{"compound": "Au6In2SbSn", "space_group": "Pmm2, no. 25", "method": "DFT (PBEsol)", "remark": "doubtful", "energy of mixing from InAu3Sn and InAu3Sb in the Pmmn structure [meV/atom]": -0.788}